DFT results

Within a mean-field microkinetic model on r2SCAN+rVV10//rev-vdW-DF2 (worse than guessing on published processes), thermal ALD of Al3Sc on Al/Sc-terminated Al3Sc(111) from ScCp3, then AlCl3, then H2 (doses: 10 Pa for 2 s then 100 Pa for 10 s then 100 Pa for 10 s, with 5 s purges) (remark: this model missed its lab check; the precursor already loosens a ligand as it lands; the model has no sink for the precursor's carbon, so any that stays limits growth; saturation is unsure, as dense layers rebuild the surface; no growth of Al3Sc, with solid Al4C3 favoured; that may be false, as this functional puts deposition too far uphill) is found to have a net Al loading per cycle at T = 200 °C of 0.00 atoms/nm² and a net Sc loading per cycle at T = 200 °C of 0.00 atoms/nm².

an O vacancy with added Se near the interface of amorphous SiO2 on amorphous InGaZnO4 (model 2) (1.2 Å into the amorphous InGaZnO4 from interface 1) was studied in DFT (r2SCAN) (remark: one site in one model; not checked against measurements), where its E$_{bind}$ of Se (isolated-atom reference, positive = stable against loss of the atom), same charge 0 with and without the atom equals 3.93 eV.

anatase-type TiO$_{2}$ containing 1 interstitial Li and 1 Ti-site Al for every 8 formula units (lowest-energy configuration found, zero stress, space group P222, axes of the ideal anatase cell with a ≤ b) was studied in DFT (PBEsol) (remark: the same calculation in r2SCAN+rVV10 missed its lab check), where its wavenumber of the soft transverse optical phonon polarised along a equals 190 cm^-1, its ω$_{soft}$ (E ∥ b) equals 190 cm^-1, its soft-mode frequency (E ∥ c) equals 77 cm^-1, its fractional soft-mode contribution to ε$_{ion}$ along a equals 0.12, its soft-mode share of the b-axis lattice permittivity equals 0.12 and its relative weight of the soft mode in the phonon part of the permittivity (E ∥ c) equals 0.26.

gaseous ZrCl3 (name: zirconium trichloride) was studied in ωB97M-V//ωB97X-D3(BJ) (remark: a ground state's spin is unsure), where its weight of Zr-centered 4d orbitals in the relaxed anion's excess-electron orbital equals 65 %, its weight of Zr-centered 5s orbitals in the relaxed anion's excess-electron orbital equals 32 % and its √⟨r²⟩ of the excess-electron orbital at the anion's equilibrium structure equals 1.9 angstrom.

Within r2SCAN+rVV10, Sc-substituted wurtzite AlN (37.5% cation-site substitution) (fully relaxed, one Al$_{30}$Sc$_{18}$N$_{48}$ SQS, uniform switching through the layered hexagonal (P6_3/mmc) structure) (remark: not checked against measurements) is found to have a reaction energy of polarization switching, E$_{final}$ − E$_{initial}$, without dopant rearrangement of -0.6 meV per formula unit.

Within r2SCAN+rVV10 on r2SCAN geometries, an isolated Cu atom dissolved in a-SiOₓ of composition x = 1.75 (averaged over the lowest-energy site in each cell) (remark: not checked against measurements; the glass is a bond-switching model) is found to have an E(1+/0) - E$_{VBM}$ of 2.95 eV and an E(0/1-) - E$_{VBM}$ of 2.99 eV.

the first transition state for hydrolysis of the Ge-Sn bond of the GeSn cluster model GeH$_{2}$(OH)-SnH$_{3}$ in aqueous solution (3 further explicit waters, in pure water, direct path with no adduct; at this point: Ge-O forms and Ge-Sn breaks) was studied in B3LYP-D4/C-PCM, where its germanium–tin separation along the bond to the leaving group equals 4.010 angstrom, its imaginary-mode frequency ν$_{i}$ (magnitude) equals 38 cm^-1, its incipient Ge–O bond length equals 1.869 angstrom and its angle between the forming bond and the leaving-group bond equals 163 degrees.

ZrO$_{2}$ (polar orthorhombic, No. 29) doped with Sc and Nb on 12.5% and 12.5% of the cation sites respectively (stress-free, one Zr$_{24}$Sc$_{4}$Nb$_{4}$O$_{64}$ SQS, homogeneous ferroelectric reversal along the tetragonal-mediated path) was studied in DFT (PBEsol) (remark: the same calculation in r2SCAN+rVV10 missed its lab check; real films switch at far lower fields), where its E$_{c}$,int from the path's maximum slope, forward direction equals 9.3 MV/cm and its E$_{c}$,int from the path's maximum slope, backward direction equals 10.6 MV/cm.

a shorted metal/AlN/metal structure ((0001)-oriented wurtzite film, Re(0001) electrodes) (8 cation planes thick, hcp Re strained to fit the film, abrupt single-domain model) was studied in RPBE on r2SCAN+rVV10 geometries (remark: the same calculation in r2SCAN+rVV10 missed its lab check; includes any change in the interface's bonding), where its switching-induced shift of the electron injection barrier (P away from minus toward the electrode) equals -0.27 eV.

Within optB88-vdW//rev-vdW-DF2, N$_{2}$* → 2 N* on O-precovered Ru(0001) (11.8 O/nm²) (surface cell area 1.02 nm²) (remark: the same calculation in rev-vdW-DF2 missed its lab check on clean surfaces' barriers) is found to have an energy barrier for the surface reaction from the adsorbed initial state of 3.22 eV, a reverse activation barrier from the separately adsorbed products of 2.39 eV, a transition-state energy relative to the gas-phase reactant of 2.94 eV and a transition-state destabilization relative to the clean surface, both energies referenced to the gas (positive = less stable) of 2.12 eV.

An indium vacancy complexed with a hydrogen interstitial defect (V$_{\mathrm{In}}$–H$_{\mathrm{i}}$) in CuAu-type In$_{0.5}$Ga$_{0.5}$As (ordered alloy, lowest-energy configuration for each charge state) was studied in hybrid DFT (HSE06) (remark: it may have changed its form; not checked against measurements), where its defect level E(0/-1) − E$_{v}$, (001) biaxial strain of +2% equals 0.230 eV.

A silicon dopant on a zirconium site (Si$_{\mathrm{Zr}}$) in tetragonal zirconium(IV) oxide (ZrO$_{2}$) [#137] was studied in DFT (r2SCAN) (remark: this charge state isn't settled), where its QTAIM charge of the Si atom with the defect in the +4 charge state equals 3.32 e, its QTAIM charge of the Si atom with the defect in the +3 charge state equals 3.33 e and its QTAIM charge of the Si atom with the defect in the 0 charge state equals 3.30 e.

Within rev-vdW-DF2, the reaction HMe-amd* → Me-amd* + H* on Si-terminated CoSi2(111) (HMe-amd: N,N'-dimethylacetamidine, Me-amd: N,N'-dimethylacetamidinate) (remark: this method missed its lab check) is found to have an energy barrier for the surface reaction from the adsorbed initial state of 0.83 eV and a transition-state energy relative to the gas-phase reactant of -0.70 eV.

polar o-ZrO$_{2}$ with 6.25% of the cations replaced by C (stress-free, one Zr$_{30}$C$_{2}$O$_{64}$ SQS, homogeneous ferroelectric reversal along the tetragonal-mediated path) was studied in HSE06 on r2SCAN+rVV10 geometries (remark: the tetragonal structure is distorted), where its calculated VBM–CBM gap (at the transition state) equals 5.49 eV.

Within optB88-vdW//rev-vdW-DF2, the reaction Cu(dmap)2* → Cu(dmap)* + dmap* on Al-terminated θ-CuAl2(001) (dmap: 1-dimethylamino-2-propoxide) (remark: the same calculation in rev-vdW-DF2 missed its lab check; the saddle has no imaginary mode on a rigid slab) is found to have an energy barrier for the surface reaction from the adsorbed initial state of 0.10 eV and a transition-state energy relative to the gas-phase reactant of -4.75 eV.

The etch step (*O)2SiF2 + CH3F(g) → (*O)SiF3 + *OCH3 (CH3F breaking the Si-O back bond; once the site has reacted with 1 HF) on OH-functionalized amorphous SiO$_{2}$ at 4.1 OH/nm² (site: Si, initial bonds: F 1.57 Å, F 1.58 Å, O 1.60 Å, O 1.61 Å, bond broken: 1.61 Å, cell area: 1.45 nm²) was studied in transition-state theory on r2SCAN+rVV10 (remark: this method missed its lab check on barriers; one patch of a glass that a learned potential made; one site of one small amorphous model; the surface is metastable, as it has a lower form), where its log10 of the elementary-step rate per free surface site in s⁻¹ from the gas at p = 1 Torr and T = 25 °C equals -30.5, its log10 of the elementary-step rate per free surface site in s⁻¹ from the gas at p = 1 Torr and T = 250 °C equals -16.7, its log10 of the elementary-step rate per free surface site in s⁻¹ from the gas at p = 1 Torr and T = 600 °C equals -9.1, its common logarithm of the rate coefficient in s⁻¹ for crossing the barrier from the adsorbed state at 25 °C equals -26.6, its common logarithm of the rate coefficient in s⁻¹ for crossing the barrier from the adsorbed state at 250 °C equals -10.4 and its common logarithm of the rate coefficient in s⁻¹ for crossing the barrier from the adsorbed state at 600 °C equals -1.6.

P42/nmc ZrO$_{2}$ containing 6.25 cation% Y, 3.12 cation% Ce and compensating vacancies on 1.56% of O sites (fully relaxed Zr$_{29}$Y$_{2}$CeO$_{63}$ supercell, one special quasi-random structure) was studied in r2SCAN+rVV10, where its smallest pseudocubic lattice constant equals 5.112 angstrom, its length of the middle pseudocubic axis equals 5.120 angstrom and its length of the longest pseudocubic cell edge equals 5.182 angstrom.

Ga on Zn's site next to a vacancy of Zn in InGaZnO4 [P2/m] (Ga and Zn ordered in rows, charge 0, spin 1/2, about Cs symmetry, nucleus: Zn with 4 O at 1.96 to 2.02 Å, 4.38 Å from the atom with the most spin) was studied in PBEsol on HSE06 geometries (remark: this charge is never the stable one), where its ⁶⁷Zn electric quadrupole coupling e²qQ/h equals 6.11 MHz and its Voronoi atomic spin population ρ equals 0.008 electrons.

Within a collision-limit estimate on ωB97M(2)//PBE0-D3(BJ), the gas-phase reaction SiMe3(NHMe) → SiMe3 + NHMe (remark: not checked against measurements) is found to have a maximum possible log10 k∞ at 200 °C, k∞ in s⁻¹ of -28.6, a maximum possible log10 k∞ at 300 °C, k∞ in s⁻¹ of -20.4 and a maximum possible log10 k∞ at 400 °C, k∞ in s⁻¹ of -14.6.

Within PBE0-D3(BJ)//ωB97X-D3(BJ), gaseous TeO (name: tellurium monoxide) (remark: not checked against measurements) is found to have a vertical ionisation energy (VIE) of 9.44 eV, a first adiabatic ionization energy of 9.44 eV, a vertical electron affinity of 1.57 eV and a vertical detachment energy of the anion of 1.74 eV.

Randomly placed Si atoms on Ir sites in IrSi [Pnma] (6.0 per 100 lattice sites, or 12% of the Ir sites) was studied in r2SCAN on PBEsol geometries (remark: a cell changed shape, which a film might not allow), where its density of states at the Fermi level equals 0.20 states/(eV atom).

Within r2SCAN+rVV10, the reaction Si-O + NH3 → Si-NH2 + H-O of one molecule with one Si-O bond in Si$_{30}$C$_{10}$O$_{55}$H$_{30}$ supercell representing OSG (SiCOH) with 1 terminal methyl per 3 Si (at one typical 1.62 Å bond of the attacked SiO4 unit, leaving O shared by 2 Si with a bond angle of 137°, product-state values) (remark: the glass is a bond-switching model) is found to have a distance between the attacked Si and the leaving O of 3.15 angstrom, a r(Si_attacked–N_molecule) of 1.72 angstrom, a r(N_mol···H_transferred) of 1.71 angstrom and an O(leaving)–H(transferred) distance of 0.99 angstrom.

Within DFT (r2SCAN), a free-standing 3.1 nm thick (111) film of Cu [Fm-3m] (15 atomic layers, with 9 F atoms/nm² adsorbed in an ordered layer on the top face, 300 K, current along [10-1], by projection on atomic spheres) is found to have a fraction of the ballistic conductance carried by surface states (more than 75% of their weight within 5 Å of the surface) of 0.0 %.

Within DFT (r2SCAN), a Zn atom (bonded to 4 O; 2.90 Å from the defect) at interstitial H (charge -1; as a hydroxyl; nearest metals Ga at 2.4 Å, Ga at 2.4 Å, Zn at 2.9 Å, Ga at 2.9 Å and Ga at 3.3 Å) in a-GaZnO (Ga:Zn = 5:1) (remark: such values missed their lab check; a learned potential made the glass; metals trap two of the electrons, and in HSE06 such forms are almost never as stable as charge +1; the sign means little, as η is near 1) is found to have a C_Q (e²qQ/h) of ⁶⁷Zn of 7.8 MHz and an EFG tensor asymmetry of 0.97.

Within r2SCAN+rVV10, S adsorbed on free-standing monolayer 1T-SnS$_{2}$ (remark: one charge is never the lowest in HSE06 (negative U); such values missed their lab check) is found to have an E(2+/1+) - E$_{VBM}$ of 0.29 eV, an E$_{CBM}$ - E(2+/1+) of 1.66 eV, a (+2/+1) charge transition level relative to the vacuum level of -6.82 eV, an E(1+/0) - E$_{VBM}$ of 0.33 eV, an E$_{CBM}$ - E(1+/0) of 1.62 eV and a (+1/0) charge transition level relative to the vacuum level of -6.78 eV.

the reactant-side complex along the gas-phase abstraction path from WO$_{2}$Cl$_{2}$ + CH$_{3}$ to WO$_{2}$Cl + CH$_{3}$Cl (spin doublet) was studied in ωB97X-D3(BJ), where its ΔS(298 K, 1 bar) relative to separated reactants equals -126.2 J/(mol K), its d(W–C) of the additional bond between the reactants equals 2.79 angstrom, its Mayer bond order of the additional W–C bond between the two reactants equals 0.29, its sum of Hirshfeld charges on the atoms of the first reactant equals -0.12 e and its net spin population on the first reactant fragment equals 0.22.

Within PBEsol on HSE06 geometries, an oxygen dopant on a phosphorus site (O$_{\mathrm{P}}$) in gallium monophosphide (GaP) (charge 0, spin 1/2, about C3v symmetry, nucleus: Ga with 3 P at 2.36 Å, with the most spin) is found to have a Voronoi atomic spin population ρ of 0.303 electrons.

Within HSE06-D3(BJ)//r2SCAN+rVV10, the reaction CH3* + H* → CH4(g) (recombinative desorption) at two neighbouring top atoms (Si-CH3 and Si-H) on otherwise H-covered 4H-SiC(0001) (0.98 nm² cell) (remark: not checked against measurements; includes a rearrangement after desorption) is found to have an energy of desorption of the volatile reaction product of -0.18 eV.

ZrO$_{2}$:Ga,Nb (6.25 and 6.25 cat%, respectively) in the monoclinic P21/c phase (fully relaxed Zr$_{28}$Ga$_{2}$Nb$_{2}$O$_{64}$ supercell, one special quasi-random structure) was studied in r2SCAN+rVV10, where its β equals 98.9 degrees and its volume per cation equals 34.68 Å3.

Within r2SCAN+rVV10, Si$_{2}$Cl$_{6}$ on AlN(0001), top Al atoms three-quarters NH$_{2}$-terminated and one-quarter NH$_{3}$-terminated (intact molecule, surface coverage 1.00 nm^-2) (remark: the slab has an unscreened polarization field; at best metastable, as a reacted form is lower in r2SCAN+rVV10) is found to have an E$_{def}$(surface) of 0.00 eV, a deformation energy of the adsorbate of 0.07 eV, an interaction energy between the deformed adsorbate and the deformed surface of -0.59 eV and a nonlocal dispersion contribution to the adsorption energy of -0.42 eV.

An O atom (bonded to 3 Zn; 3.64 Å from the defect) at interstitial H (charge -1; as H on metal; nearest metals Zn at 1.6 Å, Zn at 2.7 Å, Zn at 2.8 Å, Zn at 3.0 Å and Zn at 3.2 Å) in a-GaZnO (Ga:Zn = 1:5) was studied in DFT (r2SCAN) (remark: not checked against measurements; a learned potential made the glass; usually not the lowest form at this charge; includes a lasting rearrangement of the glass; without the cell's charged background, about 0.2 eV higher per unit of positive charge; with the core hole its sign may differ), where its initial-state ΔBE(O 1s) vs. the O mean in the defect-free film equals -0.24 eV and its ΔE$_{B}$(O 1s, initial state) with respect to the same site in the defect-free cell equals -0.03 eV.

a free pair of neutral aluminum and barium atoms (lowest-energy state found, with respect to the isolated atoms) was studied in scalar-relativistic r2SCAN (remark: not checked against measurements), where its interatomic potential at 0.25 Å equals 7651.2 eV, its interatomic potential at 0.3 Å equals 5097.6 eV, its interatomic potential at 0.35 Å equals 3499.9 eV, its interatomic potential at 0.4 Å equals 2456.1 eV, its interatomic potential at 0.45 Å equals 1776.7 eV and its interatomic potential at 0.5 Å equals 1325.8 eV.